[DD-RSH-CAM] MgC2 (magnesium dicarbide) [P42/mnm]: theoretical lowest direct bandgap = 4.867 eV, median energy of optical transitions = 8.913 eV
[PBEsol] FePd6Cu [P4/mmm]: theoretical bandgap energy = 0.00 eV
[PBEsol] L12 ZrIr3: formation energy from the elements = -0.75 eV atom⁻¹
[LDA (VWN)] YZn2Ga2 [I4/mmm]: mean density of states in a window of roughly ±0.2 eV centred on EF = 0.245 states/eV per atom